Q: What does PBE0-D3(BJ) give for the gas-phase reaction cyclo[CH2CH2CH2CH2CH2CH2CHCH] → cyclo[CH2CH2CH2CH2CHCHCHCH] + H2 (remark: not checked against measurements)?
A: The reaction enthalpy at 298 K is 101.8 kJ/mol and the reaction entropy at 298 K and 1 bar is 115 J/(mol K).

Task: estimate the PBE0-D3(BJ)//ωB97X-D3(BJ) result for the gas-phase reaction of MoBr₄ with H₂ giving the oxidative-addition product MoH₂Br₄ (remark: the same calculation in ωB97M-V missed its lab check on transition metals' reaction enthalpies).
Answer: reaction enthalpy at 298 K 135.3 kJ/mol

Q: What does ωB97M-V//ωB97X-D3(BJ) give for the gas-phase ligand exchange NiCp2 + AlH3 → NiHCp + AlH2Cp (remark: not checked against measurements)?
A: The reaction enthalpy at 298 K is 83.6 kJ/mol, the Gibbs energy of reaction at 100 °C and 1 bar is 61.9 kJ/mol, the Gibbs energy of reaction at 200 °C and 1 bar is 56.2 kJ/mol, the Gibbs energy of reaction at 300 °C and 1 bar is 50.4 kJ/mol and the Gibbs energy of reaction at 400 °C and 1 bar is 44.7 kJ/mol.

Task: estimate the ωB97M-V//ωB97X-D3(BJ) result for the gas-phase ligand-exchange reaction SiF₄ + AlH₃ → SiHF₃ + AlH₂F (remark: not checked against measurements).
Answer: reaction enthalpy at 298 K -44.6 kJ/mol, Gibbs energy of reaction at 100 °C and 1 bar -55.1 kJ/mol, Gibbs energy of reaction at 200 °C and 1 bar -57.7 kJ/mol, Gibbs energy of reaction at 300 °C and 1 bar -60.3 kJ/mol and Gibbs energy of reaction at 400 °C and 1 bar -62.9 kJ/mol

Q: What does ωB97M-V//PBE0-D3(BJ) give for the gas-phase reaction AlEt2Cl + H2O → AlEt2(OH) + HCl (remark: not checked against measurements)?
A: The reaction enthalpy at 298 K is 31.3 kJ/mol, the Gibbs energy of reaction at 298 K and 1 bar is 32 kJ/mol, the Gibbs energy of reaction at 500 K and 1 bar is 32 kJ/mol and the Gibbs energy of reaction at 700 K and 1 bar is 31 kJ/mol.

Q: What does ωB97M-V//ωB97X-D3(BJ) give for the gas-phase abstraction Ru(dmpd)2 + H → Ru(CH3C(CH2)CHC(CH2)CH2)(dmpd) + H2 (dmpd: 2,4-dimethylpentadienyl) (remark: this method missed its lab check on transition metals' reaction enthalpies)?
A: The reaction enthalpy at 298 K is -27.5 kJ/mol, the Gibbs energy of reaction at 100 °C and 1 bar is -39.8 kJ/mol, the Gibbs energy of reaction at 200 °C and 1 bar is -42.8 kJ/mol, the Gibbs energy of reaction at 300 °C and 1 bar is -45.8 kJ/mol and the Gibbs energy of reaction at 400 °C and 1 bar is -48.7 kJ/mol.

Q: What does ωB97M(2)//PBE0-D3(BJ) give for the gas-phase reaction Ru(EtCp)2 + HF → Ru(EtCp)F + EtCpH (remark: not checked against measurements)?
A: The reaction enthalpy at 298 K is 276.3 kJ/mol.

Task: estimate the r2SCAN-D4//PBE0-D3(BJ) result for the gas-phase reaction InCl2(NHEt) → InHCl2 + HN=CHMe (remark: not checked against measurements).
Answer: reaction enthalpy at 298 K 92.1 kJ/mol